* CoCu2 intermetallic (space group I4/mmm, #139): DFT (PBEsol) V/N 11.1 Å^3/atom
* CSi7 (space group Amm2): GFN1-xTB (tight binding) mean density of states in a window of roughly ±0.4 eV centred on EF 0.189 states/eV per atom